DFT results

formula	symmetry	functional	remark	excess enthalpy over a mechanical mixture of Pnc2 GaSbO4 and Pnc2 AlSbO4 [meV/atom]
AlGa3Sb4O16	C2	HSE06	doubtful: it includes the strain energy of another functional's geometry	1.501